Simulation summary

compound; space group; method; result
Chevrel-phase DyMo6Se8; -; DFT (r2SCAN); "interband contribution to ε2 at 0.5 eV 8.4; interband contribution to ε2 at 0.75 eV 4.0; interband contribution to ε2 at 1 eV 2.4; interband contribution to ε2 at 1.25 eV 3.0; interband contribution to ε2 at 1.5 eV 5.2; interband contribution to ε2 at 2 eV 12"
rhombohedral ScHf4Se8; #166; DFT (r2SCAN); "reflectance at 450 nm 35 %; reflectance at 550 nm 30 %; reflectance at 633 nm 21 %; reflectance at 650 nm 19 %"
trigonal Hf3TiIn2C2; #156; DFT (r2SCAN); (ρλ)_max (worst transport axis) 75.9 ×10⁻¹⁶ Ω m²
monoclinic Cu3(TeO3)2I2; #12; r2SCAN+rVV10; "formation energy relative to the convex hull 13 meV atom⁻¹; energy of cohesion 3.67 eV per atom; calculated density 5.34 g/cc; formation energy per atom including spin-orbit coupling -0.782 eV per atom"
ScPt2In7; I4/mmm; DFT (r2SCAN); "absorption cross section per unit volume of a small sphere in water from 400 to 700 nm 13 μm²/μm³; absorption cross section per unit volume of a small sphere in water from 700 to 1350 nm 4.8 μm²/μm³"
rhombohedral FePdF6; #148; r2SCAN+U; "bulk/shear modulus ratio 1.18; longitudinal acoustic velocity 4.04 km/s; sound velocity vT (shear mode) 2.55 km/s; average acoustic velocity 2.80 km/s; Debye characteristic temperature 358 K; minimum lattice thermal conductivity 0.94 W/(m·K)"
CaMnF6; R-3; r2SCAN+U shifted to the HSE06 gap; "long-wavelength refractive index 1.55; ε_inf 2.41; index of refraction at 589 nm 1.57; optical birefringence (λ → ∞) 0.008; Δn(589 nm) 0.009; Abbe coefficient 40"
monoclinic Tl2NpO2Cl4; #12; r2SCAN+rVV10; "dNN(Np–O) 1.76 Å; dNN(Np–Cl) 2.65 Å; dNN(Tl–O) 3.11 Å"
orthorhombic Mo2BC; #63; DFT (r2SCAN); "absorption cross section per unit volume of a small sphere in water from 400 to 700 nm 9.7 μm²/μm³; absorption cross section per unit volume of a small sphere in water from 700 to 1350 nm 3.5 μm²/μm³"
triclinic Zn4Ta2O9; #2; DFT (r2SCAN); "bulk/shear modulus ratio 2.52; longitudinal acoustic velocity 5.36 km/s; sound velocity vT (shear mode) 2.73 km/s; average acoustic velocity 3.06 km/s; Debye characteristic temperature 402 K; minimum lattice thermal conductivity 1.2 W/(m·K)"
orthorhombic Tl2AgMgBr5; #36; r2SCAN+rVV10; bromine 4p band centre (filled states only, valence band top at zero) -2.33 eV
RaLaMgRuO6; I-4; DFT (r2SCAN); "Bader partial charge averaged over Ra sites 1.61 e; Bader partial charge averaged over La sites 2.17 e; Bader partial charge averaged over Mg sites 1.76 e; Bader partial charge averaged over Ru sites 2.07 e; Bader partial charge averaged over O sites -1.27 e"